Simulation summary

r2SCAN meta-GGA gives PrMn2Ge2 [I4/mmm] (remark: doubtful) a volume of 19.8 A^3/atom.